Relaxed structures from a DFT study of Sn on Ga's site at the As core of the Frank partial of vacancy type in GaAs (F-43m)

They can include metastable forms and reference structures, such as a clean host or a free molecule. Learned potentials proposed many of the starting structures, and made any amorphous part.

The defect in the dipole's cell (As308Ga307Sn, charge +1), relaxed in r2SCAN:
616
Lattice="21.3215 -21.2769 -1.8854 20.0624 21.2769 1.9412 0 0 16.0337" pbc="T T T"
Ga 26.284 -11.036 0.029
As 26.291 -8.58 0.033
Ga 28.538 -7.613 0.007
As 33.069 -7.452 0.032
Ga 7.864 -6.66 0.044
As 28.514 -5.205 0.022
Ga 24.011 -4.543 0.041
As 7.915 -4.179 0.033
Ga 30.557 -3.88 0.035
Ga 10.287 -3.679 -0.027
As 35.279 -3.735 0.05
Ga 3.345 -2.962 0.03
As 24.105 -2.11 0.039
Ga 29.543 -1.698 0.039
Ga 26.368 -1.224 0.021
As 3.484 -0.473 0.042
As 37.706 -0.356 0.049
As 19.1 -18.342 0.091
Ga 21.483 -17.576 0.095
As 21.577 -15.115 0.072
Ga 23.931 -14.331 0.062
Ga 16.943 -14.102 0.077
As 23.966 -11.871 0.05
As 17 -11.637 0.07
Ga 19.345 -10.948 0.065
Ga 12.43 -10.409 0.077
As 19.38 -8.499 0.062
As 12.449 -7.953 0.089
Ga 21.701 -7.753 0.052
Ga 14.818 -7.396 0.058
Ga 35.274 -6.26 0.052
As 21.711 -5.308 0.053
As 14.854 -4.964 0.06
Ga 17.2 -4.33 0.066
Ga 37.636 -2.851 0.055
As 17.253 -1.911 0.089
Ga 19.568 -1.173 0.068
Ga 12.784 -0.588 0.102
Ga 14.967 2.119 0.216
As 12.603 1.732 0.867
Ga 9.473 7.585 1.798
As 7.352 6.205 1.944
As 14.098 7.661 1.925
As 9.53 10.039 1.878
As 16.309 11.028 1.95
Ga 11.687 11.34 1.914
Ga 27.448 -14.277 2.045
As 27.47 -11.78 2.042
Ga 29.684 -10.615 2.018
As 29.76 -8.155 2.032
Ga 25.15 -7.765 2.04
Ga 31.894 -6.781 2.041
As 25.153 -5.315 2.041
Ga 27.412 -4.386 2.026
As 31.889 -4.272 2.04
As 4.489 -3.845 2.035
Ga 6.879 -3.224 2.047
Ga 34.055 -2.934 2.047
As 27.73 -1.956 2.03
Ga 23 -1.248 2.048
As 34.064 -0.307 2.041
Ga 4.752 0.337 2.035
Ga 31.873 0.993 2.03
As 22.992 1.178 2.045
Ga 25.299 1.953 2.032
As 4.952 2.829 2.014
As 32.155 3.475 2.021
Ga 34.539 4.03 2.024
As 25.302 4.36 2.023
As 18.542 4.523 2.044
Ga 27.647 4.925 2.02
Ga 20.83 5.303 2.026
As 34.65 6.517 2.013
As 27.725 7.359 2.005
As 20.847 7.742 1.993
Ga 30.103 7.86 2.007
Ga 23.161 8.477 1.997
Ga 16.345 8.587 1.963
As 30.125 10.318 1.999
As 23.187 10.921 1.982
Ga 25.527 11.597 1.989
Ga 18.615 11.866 1.964
As 25.559 14.047 1.978
As 18.636 14.322 1.955
Ga 20.974 15.101 1.966
As 21.039 17.563 1.959
As 22.67 -18.405 2.104
Ga 17.932 -17.49 2.094
As 25.111 -15.141 2.069
As 18.059 -15.012 2.081
Ga 20.418 -14.275 2.078
As 20.477 -11.813 2.068
As 13.547 -11.338 2.071
Ga 22.812 -11.042 2.057
Ga 15.899 -10.718 2.074
As 22.841 -8.585 2.053
As 15.924 -8.268 2.074
As 8.96 -7.572 2.057
Ga 18.271 -7.623 2.067
Ga 11.312 -6.978 2.066
As 18.298 -5.186 2.071
As 11.333 -4.491 2.079
Ga 20.612 -4.453 2.06
Ga 13.744 -4.124 2.066
As 20.694 -2.017 2.062
As 13.724 -1.729 2.088
Ga 16.101 -1.078 2.085
As 7.103 -0.689 2.129
Ga 38.943 0.455 2.051
As 16.261 1.314 2.093
Ga 18.529 2.094 2.062
Ga 7.343 3.642 2.064
Ga 14.011 5.269 2.131
As 11.585 4.761 2.547
As 12.751 1.5 3.383
As 10.854 6.893 3.666
Ga 12.904 8.287 3.908
As 12.893 10.717 3.924
As 15.148 14.25 3.944
As 17.5 17.598 3.949
As 19.962 20.876 3.95
Ga 26.271 -11.035 4.047
As 26.282 -8.577 4.047
As 12.451 -7.941 4.047
Ga 28.513 -7.579 4.029
As 33.075 -7.467 4.043
As 28.5 -5.182 4.038
Ga 24.015 -4.545 4.049
Ga 30.555 -3.877 4.042
As 35.279 -3.736 4.049
Ga 3.344 -2.965 4.035
Ga 29.543 -1.696 4.013
Ga 26.371 -1.229 4.045
As 3.482 -0.477 4.016
Ga 1.143 0.4 4.001
As 30.534 0.5 4.038
Ga 35.355 0.515 4.037
As 26.399 1.151 4.046
Ga 21.865 2.018 4.049
Ga 15.05 2.112 4.029
As 35.614 3.046 4.032
Ga 3.733 3.661 4.006
As 28.736 4.117 4.043
As 21.917 4.452 4.037
Ga 31.123 4.478 4.038
Ga 24.224 5.191 4.043
Ga 17.44 5.348 4.048
As 31.21 6.936 4.017
Ga 33.573 7.479 4.019
As 24.273 7.621 4.002
As 17.441 7.78 3.988
Ga 26.612 8.272 3.988
Ga 19.738 8.585 3.999
As 26.642 10.707 3.987
As 19.748 11.033 3.976
Ga 29.016 11.242 4
Ga 15.134 11.774 3.953
Ga 22.074 11.791 3.984
As 22.114 14.249 3.973
Ga 24.466 14.955 3.985
Ga 17.466 15.129 3.957
Ga 19.866 18.399 3.958
As 19.101 -18.343 4.102
Ga 21.484 -17.58 4.109
As 21.575 -15.118 4.085
Ga 23.928 -14.336 4.077
Ga 16.941 -14.107 4.082
As 23.958 -11.874 4.064
As 17 -11.642 4.075
Ga 19.345 -10.949 4.072
Ga 12.437 -10.397 4.06
As 19.381 -8.5 4.069
Ga 21.703 -7.754 4.059
Ga 14.816 -7.374 4.085
Ga 7.858 -6.652 4.063
Ga 35.275 -6.263 4.058
As 21.714 -5.31 4.061
As 14.843 -4.936 4.096
Ga 17.194 -4.327 4.077
As 7.903 -4.176 4.075
Ga 37.635 -2.851 4.063
As 24.107 -2.112 4.053
As 17.255 -1.908 4.071
Ga 19.568 -1.166 4.057
Ga 12.716 -0.782 4.138
As 37.705 -0.354 4.054
As 19.565 1.264 4.092
As 8.557 2.622 4.053
As 15.178 4.504 4.091
Ga 10.269 -3.645 4.179
Ga 8.266 0.125 4.2
Ga 11.038 3.095 4.25
As 10.359 -1.224 4.823
Ga 28.613 1.827 4.8
Ga 9.557 7.335 5.789
As 9.598 9.88 5.832
As 7.346 6.153 5.902
As 13.996 7.525 5.94
Ga 11.687 11.315 5.926
Ga 27.488 -14.305 6.048
As 27.487 -11.8 6.036
Ga 29.715 -10.663 5.957
As 29.774 -8.187 6.004
Ga 31.892 -6.78 6.038
Ga 27.411 -4.376 6.046
As 31.889 -4.268 6.046
As 4.465 -3.852 6.044
As 27.749 -1.949 6.046
As 34.124 -0.338 6.049
Ga 4.659 0.346 6.037
Ga 31.932 0.871 6.039
Ga 25.225 1.913 6.04
As 4.947 2.826 6.001
As 32.152 3.411 6.03
Ga 7.368 3.609 6.026
Ga 34.523 4.02 6.034
As 25.343 4.341 6.029
Ga 27.672 5.06 6.025
Ga 20.813 5.292 6.043
As 34.647 6.508 6.026
As 27.711 7.457 6.012
As 20.859 7.734 5.999
Ga 30.106 7.88 6.015
Ga 16.253 8.516 5.981
Ga 23.171 8.479 6.004
As 30.133 10.334 6.008
As 23.188 10.921 5.99
As 16.283 10.979 5.962
Ga 25.532 11.579 5.997
Ga 18.592 11.842 5.976
As 25.56 14.034 5.992
As 18.625 14.305 5.964
Ga 20.966 15.093 5.974
As 21.036 17.557 5.964
As 22.685 -18.404 6.115
Ga 17.929 -17.489 6.102
As 25.132 -15.144 6.075
As 18.055 -15.01 6.09
Ga 20.413 -14.274 6.086
As 20.474 -11.812 6.077
As 13.537 -11.318 6.077
Ga 22.807 -11.039 6.067
Ga 15.897 -10.731 6.079
As 22.84 -8.582 6.064
As 15.926 -8.286 6.076
Ga 25.147 -7.759 6.052
As 8.975 -7.579 6.064
Ga 18.27 -7.628 6.074
Ga 11.359 -7.096 6.076
As 25.153 -5.309 6.054
As 18.294 -5.194 6.077
As 11.413 -4.665 6.083
Ga 20.608 -4.46 6.065
Ga 13.749 -4.011 6.1
Ga 6.83 -3.173 6.071
Ga 34.07 -2.951 6.054
As 20.667 -2.026 6.068
As 13.86 -1.566 6.144
Ga 22.978 -1.259 6.055
Ga 16.211 -1.032 6.088
As 6.915 -0.639 6.1
Ga 38.95 0.453 6.061
As 22.946 1.167 6.051
As 16.061 1.37 6.135
Ga 18.394 2.11 6.08
As 18.513 4.535 6.071
Ga 13.903 5.078 6.075
As 12.111 3.432 6.387
As 10.386 -1.186 7.348
Ga 28.614 1.829 7.273
As 10.705 6.866 7.843
Ga 12.834 8.205 7.936
As 12.875 10.664 7.935
Ga 26.283 -11.035 8.043
As 26.291 -8.579 8.049
Ga 28.538 -7.612 8.023
As 33.069 -7.454 8.049
As 28.513 -5.205 8.038
As 7.917 -4.175 8.049
Ga 10.279 -3.619 7.983
Ga 3.347 -2.957 8.047
Ga 26.368 -1.224 8.038
Ga 8.339 0.213 7.964
Ga 1.152 0.401 8.036
As 30.533 0.5 8.039
As 26.4 1.156 8.034
As 8.586 2.825 8.045
As 35.613 3.043 8.039
Ga 3.759 3.658 8.005
As 28.735 4.123 8.013
As 21.925 4.45 8.041
Ga 31.124 4.479 8.018
Ga 24.229 5.19 8.016
As 31.21 6.937 8.018
Ga 33.57 7.493 8.024
As 24.271 7.62 8.014
As 17.45 7.78 7.982
Ga 26.61 8.27 8.034
Ga 19.744 8.583 7.992
As 26.639 10.704 8.013
As 19.749 11.03 7.981
Ga 29.011 11.241 8.011
Ga 15.112 11.758 7.957
Ga 22.073 11.79 7.991
As 15.141 14.243 7.952
As 22.109 14.245 7.981
Ga 24.457 14.953 7.989
Ga 17.462 15.126 7.964
As 17.501 17.598 7.956
Ga 19.872 18.401 7.967
As 19.985 20.879 7.961
As 19.1 -18.343 8.107
Ga 21.483 -17.576 8.108
As 21.577 -15.115 8.088
Ga 23.932 -14.332 8.074
Ga 16.942 -14.102 8.093
As 23.966 -11.871 8.066
As 17 -11.637 8.087
Ga 19.345 -10.948 8.081
Ga 12.43 -10.408 8.093
As 19.38 -8.499 8.079
As 12.448 -7.951 8.104
Ga 21.701 -7.753 8.069
Ga 14.816 -7.392 8.075
Ga 7.864 -6.647 8.06
Ga 35.274 -6.262 8.068
As 21.711 -5.308 8.069
As 14.851 -4.96 8.076
Ga 24.011 -4.543 8.058
Ga 17.197 -4.329 8.082
Ga 30.557 -3.88 8.051
As 35.279 -3.736 8.067
Ga 37.635 -2.852 8.072
As 24.106 -2.11 8.056
As 17.253 -1.91 8.104
Ga 29.544 -1.698 8.056
Ga 19.567 -1.172 8.084
Ga 12.71 -0.59 8.111
As 3.49 -0.471 8.061
As 37.705 -0.356 8.066
Ga 35.355 0.513 8.062
As 19.571 1.258 8.053
Ga 21.869 2.016 8.056
As 15.115 4.521 8.118
Ga 17.392 5.35 8.079
Ga 14.96 2.118 8.233
Ga 10.732 4.364 8.158
As 12.602 1.741 8.886
Ga 9.472 7.575 9.801
As 14.096 7.656 9.941
As 9.532 10.031 9.891
Ga 11.686 11.336 9.928
Ga 27.449 -14.277 10.042
Ga 29.685 -10.616 10.028
As 29.76 -8.156 10.047
Ga 27.412 -4.386 10.043
As 4.502 -3.837 10.048
Ga 6.889 -3.173 10.046
As 27.73 -1.955 10.047
As 7.168 -0.655 10.027
Ga 4.805 0.324 10.035
Ga 31.872 0.993 10.047
Ga 25.299 1.953 10.049
As 4.964 2.823 10.025
As 32.155 3.475 10.038
Ga 7.367 3.617 10.025
Ga 34.538 4.03 10.04
As 25.302 4.36 10.04
Ga 27.647 4.925 10.037
Ga 20.829 5.303 10.043
As 7.357 6.189 9.954
As 34.649 6.516 10.029
As 27.725 7.359 10.022
As 20.847 7.742 10.009
Ga 30.103 7.86 10.024
Ga 23.161 8.478 10.014
Ga 16.342 8.585 9.979
As 30.125 10.317 10.015
As 23.187 10.922 9.999
As 16.308 11.026 9.967
Ga 25.527 11.601 10.006
Ga 18.614 11.865 9.981
As 25.562 14.05 9.995
As 18.636 14.321 9.972
Ga 20.975 15.102 9.983
As 21.041 17.563 9.976
As 22.67 -18.405 10.117
Ga 17.932 -17.49 10.11
As 25.111 -15.142 10.082
As 18.059 -15.012 10.097
Ga 20.418 -14.275 10.093
As 20.477 -11.813 10.084
As 27.47 -11.78 10.055
As 13.547 -11.338 10.086
Ga 22.812 -11.042 10.072
Ga 15.899 -10.718 10.09
As 22.841 -8.585 10.07
As 15.924 -8.267 10.089
Ga 25.151 -7.765 10.056
As 8.961 -7.574 10.069
Ga 18.271 -7.623 10.083
Ga 11.311 -6.972 10.077
Ga 31.894 -6.781 10.056
As 25.153 -5.315 10.058
As 18.298 -5.186 10.087
As 11.33 -4.487 10.078
Ga 20.612 -4.453 10.076
As 31.889 -4.273 10.057
Ga 13.739 -4.116 10.081
Ga 34.054 -2.935 10.064
As 20.695 -2.017 10.077
As 13.717 -1.72 10.085
Ga 23.001 -1.248 10.064
Ga 16.095 -1.076 10.095
As 34.063 -0.307 10.058
Ga 38.943 0.455 10.068
As 22.992 1.179 10.061
As 16.261 1.316 10.108
Ga 18.529 2.095 10.079
As 18.541 4.524 10.06
Ga 14 5.264 10.143
As 11.572 4.751 10.551
As 12.749 1.505 11.405
As 10.852 6.889 11.675
Ga 12.902 8.284 11.922
As 12.892 10.714 11.94
Ga 28.514 -7.58 12.044
Ga 3.345 -2.963 12.041
Ga 29.542 -1.696 12.032
As 3.488 -0.476 12.009
Ga 1.147 0.4 12.01
Ga 15.05 2.113 12.044
As 35.614 3.046 12.049
Ga 3.733 3.66 12.003
As 31.21 6.936 12.034
Ga 33.574 7.478 12.036
As 24.273 7.621 12.018
As 17.441 7.78 12.003
Ga 26.612 8.273 12.004
Ga 19.738 8.586 12.015
As 26.642 10.707 12.003
As 19.749 11.034 11.992
Ga 29.016 11.242 12.016
Ga 15.133 11.773 11.969
Ga 22.075 11.794 12
As 15.148 14.25 11.96
As 22.118 14.252 11.989
Ga 24.471 14.964 11.999
Ga 17.465 15.128 11.973
As 17.5 17.597 11.965
Ga 19.866 18.398 11.974
As 19.961 20.876 11.963
As 19.102 -18.343 12.119
Ga 21.485 -17.579 12.122
As 21.575 -15.117 12.101
Ga 23.928 -14.336 12.089
Ga 16.941 -14.107 12.099
As 23.958 -11.873 12.08
As 17 -11.642 12.091
Ga 26.271 -11.036 12.061
Ga 19.345 -10.95 12.089
Ga 12.437 -10.399 12.075
As 26.282 -8.578 12.063
As 19.381 -8.5 12.086
As 12.452 -7.943 12.057
Ga 21.704 -7.755 12.076
As 33.074 -7.465 12.058
Ga 14.816 -7.375 12.099
Ga 7.857 -6.655 12.072
Ga 35.276 -6.262 12.074
As 21.714 -5.31 12.077
As 28.5 -5.183 12.055
As 14.844 -4.937 12.107
Ga 24.015 -4.545 12.066
Ga 17.195 -4.326 12.092
As 7.903 -4.179 12.068
Ga 30.555 -3.877 12.058
As 35.279 -3.736 12.066
Ga 37.635 -2.85 12.079
As 24.107 -2.112 12.07
As 17.256 -1.908 12.079
Ga 19.569 -1.166 12.071
Ga 26.371 -1.229 12.062
Ga 12.729 -0.783 12.139
As 37.705 -0.354 12.07
Ga 8.26 0.121 12.126
As 30.534 0.5 12.055
Ga 35.355 0.515 12.053
As 26.4 1.151 12.062
As 19.565 1.264 12.108
Ga 21.865 2.018 12.066
As 8.558 2.621 12.056
As 28.736 4.117 12.06
As 15.176 4.505 12.102
As 21.917 4.452 12.054
Ga 31.123 4.478 12.055
Ga 24.223 5.191 12.06
Ga 17.439 5.348 12.062
Ga 10.271 -3.663 12.178
Ga 11.037 3.104 12.269
As 10.363 -1.236 12.795
Ga 28.613 1.827 12.817
Ga 9.559 7.341 13.789
As 9.596 9.885 13.846
As 7.34 6.169 13.912
Ga 11.687 11.317 13.941
Ga 29.715 -10.662 13.974
As 29.773 -8.186 14.02
As 6.87 -0.674 14.01
Ga 4.62 0.356 14.041
As 4.934 2.831 14.013
As 32.152 3.411 14.047
Ga 7.341 3.634 13.987
As 25.343 4.341 14.045
Ga 27.672 5.06 14.042
As 34.647 6.508 14.043
As 13.997 7.527 13.956
As 27.71 7.457 14.029
As 20.859 7.734 14.015
Ga 30.106 7.88 14.032
Ga 16.255 8.517 13.997
Ga 23.17 8.478 14.02
As 30.133 10.334 14.024
As 23.188 10.92 14.006
As 16.284 10.98 13.979
Ga 25.532 11.578 14.013
Ga 18.593 11.842 13.992
As 25.56 14.033 14.006
As 18.626 14.305 13.98
Ga 20.967 15.093 13.988
As 21.038 17.557 13.979
As 22.683 -18.403 14.132
Ga 17.93 -17.489 14.119
As 25.129 -15.14 14.092
As 18.056 -15.01 14.106
Ga 20.414 -14.274 14.103
Ga 27.482 -14.301 14.065
As 20.475 -11.812 14.094
As 27.486 -11.798 14.053
As 13.537 -11.318 14.094
Ga 22.808 -11.039 14.084
Ga 15.897 -10.732 14.095
As 22.84 -8.583 14.081
As 15.926 -8.287 14.092
Ga 25.148 -7.76 14.069
As 8.974 -7.58 14.076
Ga 18.27 -7.629 14.091
Ga 11.361 -7.109 14.09
Ga 31.892 -6.779 14.055
As 25.153 -5.31 14.071
As 18.295 -5.194 14.093
As 11.419 -4.678 14.088
Ga 20.608 -4.46 14.082
Ga 27.411 -4.377 14.063
As 31.889 -4.268 14.063
Ga 13.757 -4.021 14.115
As 4.456 -3.859 14.056
Ga 6.827 -3.223 14.07
Ga 34.07 -2.951 14.071
As 20.666 -2.026 14.084
As 27.749 -1.95 14.062
As 13.874 -1.576 14.146
Ga 22.977 -1.259 14.072
Ga 16.224 -1.033 14.1
As 34.125 -0.337 14.066
Ga 38.951 0.453 14.076
Ga 31.932 0.871 14.056
As 22.946 1.167 14.068
Ga 25.225 1.912 14.056
Ga 18.396 2.11 14.096
Ga 34.524 4.02 14.051
As 18.512 4.535 14.087
Ga 13.911 5.08 14.089
Ga 20.813 5.292 14.059
As 16.062 1.369 14.15
As 12.115 3.437 14.407
As 10.482 -1.255 15.312
Ga 28.614 1.829 15.29
As 10.702 6.912 15.858
Sn 8.356 0.248 15.994
Ga 3.752 3.666 16.022
As 28.735 4.123 16.029
Ga 31.124 4.479 16.035
Ga 24.229 5.19 16.032
As 31.21 6.937 16.035
Ga 33.57 7.493 16.04
As 24.27 7.62 16.03
As 17.45 7.779 15.999
Ga 12.847 8.221 15.953
Ga 19.744 8.582 16.009
As 12.877 10.675 15.952
As 26.638 10.703 16.029
As 19.748 11.029 15.998
Ga 29.01 11.239 16.027
Ga 15.116 11.762 15.974
Ga 22.073 11.787 16.007
As 15.142 14.246 15.968
As 22.106 14.242 15.997
Ga 24.454 14.944 16.003
Ga 17.463 15.128 15.98
As 17.502 17.599 15.972
Ga 19.873 18.402 15.981
As 19.987 20.88 15.972
Ga 1.144 0.402 16.051
As 30.533 0.5 16.055
Ga 35.356 0.513 16.078
As 26.4 1.155 16.051
As 19.572 1.258 16.07
Ga 21.869 2.016 16.073
As 8.568 2.984 16.062
As 35.614 3.044 16.056
As 21.925 4.449 16.057
As 15.117 4.522 16.136
Ga 17.395 5.35 16.097
Ga 26.61 8.269 16.05
Ga 10.798 4.444 16.179
